| Crystal | Symmetry | Functional | Remark | Calculated band gap [eV] | measured |
|---|---|---|---|---|---|
| tetragonal TlInSe$_2$ | - | DD-r²SCANH with spin-orbit coupling | - | 1.21 | band gap 1.2 eV (indirect) |
| Cu3AlS4 | I-42m | HSE | - | 0.00 | - |
| Ho$_3$Os$_4$Ge$_{13}$ | #223 | r²SCAN | 4f levels left out | 0.00 | - |
| LiCrO$_2$ | #160 | r²SCAN+U | - | 3.09 | - |